[r2SCAN] In4AsP3 (space group I-42m): theoretical Eg = 0.79 eV